Simulation summary

* 4H-carborundum, Be_Si-Ti_Si pair, 4H polytype, charge -1, spin 1/2, on the hexagonal site of Si and the quasi-cubic site of Si, about C1 symmetry, nucleus: C with 4 Si at 1.89 to 1.90 Å, 2.96 Å from the atom with the most spin: HSE06 smallest-magnitude principal value of the ¹³C hyperfine tensor 5.14 MHz, intermediate-magnitude principal value of the ¹³C hyperfine tensor 5.33 MHz, A(¹³C) principal value (largest in magnitude) 24.5 MHz, core contribution to A_iso(¹³C) -7.00 MHz
* diamond (carbon), Ir_C, charge 0, spin 1/2, about C3v symmetry, nucleus: C with 4 C at 1.49 to 1.56 Å, 2.69 Å from the atom with the most spin, mean of 3 alike: HSE06 smallest-magnitude principal value of the ¹³C hyperfine tensor 12.6 MHz, intermediate-magnitude principal value of the ¹³C hyperfine tensor 13.0 MHz, A(¹³C) principal value (largest in magnitude) 17.9 MHz, core contribution to A_iso(¹³C) -0.83 MHz